Simulation summary

MgSiSb2 (No. 33) by HSE -> theoretical band gap 1.29 eV
BaCaLa2Ir (No. 123) by GGA-PBEsol -> ΔH_f -0.26 eV per atom
Na2LiAg3C6 (R32), +2.25% uniaxial strain along [11-20] by r²SCAN -> strain energy E_s 0.402 meV atom⁻¹, uniaxial stress (+ tensile, − compressive) 0.307 GPa
TaMoAu2 (No. 47), at the lattice parameters of TaMoIr2 by MS1 -> density of states within about 0.2 eV of the Fermi energy 0.857 states/eV per atom, mean magnitude of the group velocity on the Fermi surface 3.792 10⁵ m/s
Si3GeSn2 (I-4m2), +3% biaxial strain in the (001) plane, other dimensions held by PET-OMat-S (machine-learned potential) -> strain energy E_s 18.06 meV atom⁻¹, mean biaxial stress (tension positive) 3.479 GPa
Al2Ga3N5 (No. 44) by GGA-PBEsol -> polycrystalline shear modulus in the Voigt-Reuss-Hill approximation 110.9 GPa, Young's modulus (Voigt–Reuss–Hill average) 279.3 GPa, Poisson's ratio (Hill) 0.260, empirical Vickers hardness estimate 16.74 GPa, longitudinal sound speed in the polycrystalline material 8.242 km s⁻¹
Zn5S2Te3 (R3m) by r2SCAN+D3(BJ) -> electron effective mass m* 0.17 m0
Sc2TeS (No. 160), biaxial ε_∥ = +1%, (11-20) plane by HSE (remark: doubtful: the average over energy may be far from the value at the Fermi level itself, and can even change the other way) -> density of states within about 0.2 eV of the Fermi energy 0.157 states/eV per atom
Cu3SbTe4 (No. 121) by r2SCAN+SOC (remark: doubtful: it includes the strain energy of another functional's geometry) -> ΔH_f -0.09 eV per atom
CsSrP (No. 129) by DFT-LDA -> electron effective mass m* 0.24 m0
Ga3Al2AsSb4 (No. 44) by r²SCAN (remark: doubtful) -> electron effective mass m* 0.07 m0
stannite Cu2CdGeSe4 (I-42m), -1.2% biaxial strain in the (001) plane by r2SCAN+rVV10 -> strain energy E_s 1.492 meV atom⁻¹, mean biaxial stress (tension positive) -0.878 GPa